DFT results

| crystal | system | method | remark | result |
|---|---|---|---|---|
| Sn impurity at the bcc-Mo Σ19(116)[1-10] STGB | Γ = 1/0.61 atoms/nm² | DFT-PBEsol | the same calculation in r2SCAN missed its lab check | segregation energy at the most stable site, relative to a substitutional site in bulk Mo (negative = favorable segregation) -1.18 eV |
| tin at the coincidence-lattice interface of molybdenum (110) with the titanium-terminated (111) face of TiN | substituting at the Mo site of greatest compression, areal density one solute per 0.98 nm², 14:13 cell matching, rotation angle 0.8°, TiN in-plane strains of 0.2% and -2.7% | DFT (r2SCAN) | not checked against measurements; an idealized interface, with no sites tried inside the TiN | energy change on moving the solute from a substitutional site in bulk Mo to the segregation site 0.13 eV |
| Sn at the Mo(110)/α-Al2O3(0001) coincidence interface with Al-terminated α-Al2O3 | 1 solute per 0.77 nm², 11:4 surface unit cell match, twist angle 7.1°, Al2O3 strain 2.4% and -3.9% | DFT-PBEsol | not checked against measurements; an idealized interface, with no sites tried inside the Al2O3; the cell's two interfaces act on each other across the thin layer | segregation energy at the most stable site, relative to a substitutional site in bulk Mo (negative = favorable segregation) -1.14 eV |
| interfacial Nb in the Mo(110)/Si3N4(0001) coincidence interface (beta polymorph of Si3N4) | 1 solute per 1.05 nm², 15:2 surface unit cell match, twist angle 19.5°, Si3N4 strain 3.6% and 1.5% | DFT-PBEsol | not checked against measurements; an idealized interface, with no sites tried inside the Si3N4 | segregation energy at the most stable site, relative to a substitutional site in bulk Mo (negative = favorable segregation) -0.58 eV |